Computed values

[r2SCAN meta-GGA] HfTi4Ir (space group C2/m): largest spin moment within a sphere = 0.29 μB
[r2SCAN meta-GGA] Sc6MgSn (space group P4/mmm): states at Fermi level with spin-orbit coupling = 0.73 per eV per atom
[r2SCAN meta-GGA] YMg2Co (space group P-1): elastic constant (C11) = 96.5 GPa, elastic constant (C12) = 30.9 GPa, elastic constant (C13) = 19.5 GPa, elastic constant (C22) = 87.2 GPa, elastic constant (C23) = 32.8 GPa, elastic constant (C33) = 90.0 GPa
[r2SCAN meta-GGA] Y(CN2)F (space group P2_1/m): elastic constant (C46) = 5.6 GPa
[r2SCAN meta-GGA] Ti4SiN3 (space group P6_3/mmc): resistivity times mean free path along worst axis = 12.6 ×10⁻¹⁶ Ω m²
[r2SCAN+U] FrMnGaF6 (space group Imma): nearest neighbours (Ga–F) = 1.87 Å, nearest neighbours (Mn–F) = 2.07 Å, nearest neighbours (Fr–F) = 3.12 Å
[r2SCAN meta-GGA] LaCuAl3 (space group I-4m2): permittivity at 633 nm (ε1) = 3.4, permittivity at 633 nm (ε2) = 24
[r2SCAN meta-GGA] Y4AuZn3 (space group P4/mmm): colour CIELAB (L*) = 75, colour CIELAB (a*) = 1, colour CIELAB (b*) = 2, colour CIELAB (C*) = 2
[r2SCAN+rVV10] C13H10N4O (space group P-1): nearest neighbours (C–H) = 1.08 Å, nearest neighbours (C–N) = 1.16 Å, nearest neighbours (C–O) = 1.22 Å, nearest neighbours (C–C) = 1.38 Å
[r2SCAN+rVV10] NiIn2Se4 (space group P1): electron effective mass = 1.40 m_e
[r2SCAN meta-GGA] Sc5TiIn6 (space group Immm): electrons per atom (filled shells, In 5p) = 2.5, band centre from the Fermi level (filled shells, In 5p) = -2.65 eV
[r2SCAN meta-GGA] K4CaSi3O9 (space group Ama2): formation energy = -2.78 eV/atom
[r2SCAN meta-GGA] CaCu8Sb4 (space group I4/m): formation energy = -0.11 eV/atom
[r2SCAN meta-GGA] CrFe4Pd15 (space group P4/mmm): electrons per atom (filled shells, Cr 3d) = 4.8, band centre from the Fermi level (filled shells, Cr 3d) = -1.68 eV, electrons per atom (filled shells, Fe 3d) = 6.3, band centre from the Fermi level (filled shells, Fe 3d) = -4.07 eV, electrons per atom (filled shells, Pd 4d) = 9.3, band centre from the Fermi level (filled shells, Pd 4d) = -2.94 eV
[r2SCAN meta-GGA] Nb6ZnSn (space group Cmmm): absorption of a small sphere in water (400 to 700 nm) = 11 μm²/μm³, absorption of a small sphere in water (700 to 1350 nm) = 3.5 μm²/μm³
[r2SCAN meta-GGA] BaSm2PtO5 (space group P4/mbm): bulk modulus = 143 GPa
[r2SCAN+rVV10] Cs4PoSe (space group P4/mmm): nearest neighbours (Cs–Se) = 3.67 Å, nearest neighbours (Cs–Po) = 3.86 Å
[r2SCAN meta-GGA] LiSrN (space group P42/mmc): field gradient Vzz (Li) = -0.77 ×10²¹ V/m², field gradient's asymmetry (Li) = 0.06, quadrupole coupling size (Li) = 0.740 MHz, highest NQR line (Li) = 0.370 MHz, field gradient Vzz (Sr) = -7.06 ×10²¹ V/m², field gradient's asymmetry (Sr) = 0.00
[r2SCAN meta-GGA] Ca3Zn8Sn3 (space group Immm): calculated band gap with spin-orbit coupling = 0.00 eV
[GW (G0W0 from r2SCAN)] spinel MgCo2O4: calculated band gap = 2.67 eV
[r2SCAN meta-GGA] In2Mo2O7(SeO3)2·H2O (space group C2/c): electron mass (at 9° from the normal to the bc plane) = 3.4 m_e, electron mass (along b) = 4.5 m_e, electron mass (at 9° from c) = 6.5 m_e
[r2SCAN + spin-orbit coupling] TlZnAsO4 (space group P21): valence spin splitting = 2 meV, conduction spin splitting = 14 meV
[r2SCAN meta-GGA] Sr5Ca2 (space group C2/c): elastic constant (C44) = 6.1 GPa, elastic constant (C55) = 11.4 GPa, elastic constant (C66) = 6.2 GPa, elastic constant (C15) = 2.4 GPa, elastic constant (C25) = -5.6 GPa, elastic constant (C35) = 1.8 GPa
[r2SCAN meta-GGA] V5Sb4 (space group I4/m): mean Bader basin volume (V) = 12.9 Å³, mean Bader basin volume (Sb) = 30.0 Å³